First-principles data

SOGGA11 predicts that Hf6PtSn [#148] (remark: doubtful: it includes the strain energy of another functional's geometry) has an energy difference ΔE with respect to the P-3 ordered configuration of 36.92 meV/atom.